Task: estimate the DFT-r2SCAN result for Ca2SnPbAsP (P4mm, no. 99) (superlattice, 1/1 stacking).
Answer: elastic constant C33 88.13 GPa, elastic constant C44 22.10 GPa, Poisson's ratio (Hill average) 0.258, longitudinal speed of sound in a polycrystal 3.955 km/s, transverse speed of sound in a polycrystal 2.258 km/s and elastic Debye temperature 248.1 K